## H interstitial defect in amorphous InGaZnO4, 168-atom supercell, sample 5
HSE06 + transition-state theory with r2SCAN prefactors results
remark: a learned potential made the glass; the activation energy is too high, to judge by measurements
defect diffusivity at 100 °C in charge state +1, as log10(D in cm²/s): -17.7
defect diffusivity at 200 °C in charge state +1, as log10(D in cm²/s): -14.4
defect diffusivity at 300 °C in charge state +1, as log10(D in cm²/s): -12.3
defect diffusivity at 400 °C in charge state +1, as log10(D in cm²/s): -10.7